Calculated properties

germanium (100)-(2×1) surface, dimer dangling bonds each saturated by one H, reaction Ge-H* + Si2Cl6 → Ge-Cl* + SiH(SiCl3)Cl2 (ligand's swap with surface hydrogen; SiCl3 = trichlorosilyl), 1.28 nm² slab cell / r2SCAN+rVV10 / d_Ge-Cl (new bond, final state) 2.19 angstrom